Calculated properties

* ordered PbSnS$_{1.5}$Se$_{0.5}$ (space group R3m), P atom occupying a S lattice site (next to 6 Sn), 1 in every 12 substituted: LDA computed gap between filled and empty levels 0.000 eV